DFT results

1. tetragonal Hf2InPd2 (P42/mnm), treated as non-magnetic: DFT (r2SCAN) V/N 18.9 Å^3/atom
2. tetragonal NiPd3Pt2 (P4/mmm), (100) surface plane: DFT (r2SCAN) γ_surf 1.99 J m⁻²
3. monoclinic CaHfNa2Te4 (P2/m): DFT (r2SCAN) bulk modulus K 31 GPa
4. TlSr2MnMoReO12 (C2/c): DFT (r2SCAN) net magnetization 0.00 μ_B/atom
5. cubic Al4Co3Cu (Im-3m): DFT (r2SCAN) V/N 11.8 Å^3/atom
6. monoclinic Co8Mn4NbSb8Ta3 (C2): DFT (r2SCAN) ρ_calc 9.31 g/cc, signed distance to the hull of all other phases (positive above) 0 meV/atom
7. orthorhombic LaNaO7Ta2 (Imma): DFT (PBEsol) V/N 13.2 Å^3/atom
8. spinel magnesium indium oxide: DFT (r2SCAN) V/N 12.8 Å^3/atom
9. rhombohedral O3TiV (R-3), (01-12) surface plane: DFT (r2SCAN) γ_surf 1.39 J m⁻²
10. monoclinic Ba2BeN2O2Si (C2/m): r2SCAN+rVV10 net magnetization 0.00 μ_B/atom
11. monoclinic Ga2STe2 (Cc): r2SCAN+rVV10 bulk modulus K 30 GPa
12. monoclinic BF5Ni (C2/c), ion: F, by: vacancy, directions: 3: r2SCAN+U (on a learned potential's structures, which DFT didn't relax again where its forces were small, with any size correction from that potential's own relaxations) 3D F vacancy migration barrier 0.63 eV